Formula; Space group; Theory; Mean current spin polarization ⟨P⟩ (e-ph scattering only) [%]; Highest spin polarisation of the phonon-limited conductivity along any direction [%]; Unsigned mean current spin polarisation with phonon scattering alone [%]; Lowest principal resistivity ρ_min at room temperature (phonon scattering only) [uOhm cm]
Zr₃MnFe₈; R3m; GGA-PBEsol; 2; 20; 2; 28.85
Gd₂Mn₂Ni₅Cu₃; Cmcm; GGA-PBEsol; -65; 79; 65; 24.05
GdFeNi₂; Cm; GGA-PBEsol; -61; 64; 61; 58.20
orthorhombic CaFeO₃; -; GGA-PBEsol; -33; 35; 33; 31.82
Fe14GaAl; Cmmm; GGA-PBEsol; 51; 63; 51; 24.06
Fe₁₃Ga₃; Amm2; GGA-PBEsol; 86; 87; 86; 23.17
Ni₁₄GaAs; P4/mmm; GGA-PBEsol; 73; 77; 73; 14.10
Fe6Co; R-3m; GGA-PBEsol; 34; 34; 34; 6.71
TaMn2B4; Immm; GGA-PBEsol; 40; 57; 40; 11.01
GdFeNi₄; Pmma; GGA-PBEsol; -75; 80; 75; 14.86
Fe₄CoGe₂; R-3m; GGA-PBEsol; 45; 80; 45; 15.78
CoNi2; Cmcm; GGA-PBEsol; 89; 97; 89; 2.03